DFT results

We ran transition-state theory on rev-vdW-DF2//r2SCAN+rVV10 on the reaction O-VOCl2* + NH3 → O-VOCl(NH2)* + HCl (co-reactant's ligand exchange; following O-H* + VOCl3 → O-VOCl2* + HCl; the grafted V is bonded to one O of the surface) on α-cristobalite SiO2(101) with 4.9 single silanols per nm² (1.63 nm² cell) (remark: r2SCAN+rVV10 missed its lab check on barriers; the products lie above the transition state) and found that its log10 of the reaction rate per free site in s⁻¹ from the gas at 1 Torr and 100 °C is -0.2, its log10 of the reaction rate per free site in s⁻¹ from the gas at 1 Torr and 200 °C is 0.1, its log10 of the reaction rate per free site in s⁻¹ from the gas at 1 Torr and 300 °C is 0.4, its log10 of the reaction rate per free site in s⁻¹ from the gas at 1 Torr and 400 °C is 0.5, its log10 k (s⁻¹) for barrier crossing from the adsorbed state, 100 °C is 1.6 and its log10 k (s⁻¹) for barrier crossing from the adsorbed state, 200 °C is 4.0.